First-principles data

## PtPdSi2 (P2_1/m, no. 11)
DFT (PBE) results
ΔHf: -0.62 eV atom⁻¹

## Ta3CN2 (P-6m2, no. 187)
DFT (PBEsol) results
theoretical Eg: 0.00 eV